Simulation summary

compound & symmetry & system & theory & remark & ΔE relative to the R3m ordered structure (38% unlike pairs) [meV per atom] \\
\hline
GaAlN2 & R3m & R3m site ordering, fraction of unlike pairs = 25% & r²SCAN+rVV10 & doubtful: it includes the strain energy of another functional's geometry & 0.661 \\